Compound & Space group & System & Method & Computed energy gap [eV] \\
\hline
monoclinic In2Al & No. 15 & - & HISS & 0.00 \\
orthorhombic CdZn4SeTe4 & No. 44 & - & HSEsol & 1.81 \\
cubic YGa3(111) surface & No. 221 & 12.2 Å film & WC & 0.00 \\
rhombohedral SrCa2Zn2Si2 & No. 166 & - & HSE06 & 0.00 \\
La2HfZrPt2 & Ibam & - & HISS & 0.00 \\
monoclinic TiSbSe4 & No. 12 & 2D form, 3 layers & LDA & 0.00 \\
BaSrTe2 & R3m & - & HISS & 2.68 \\
monoclinic HfTa6Mo2(100) surface & No. 12 & 9.8 Å film & PBEsol & 0.00 \\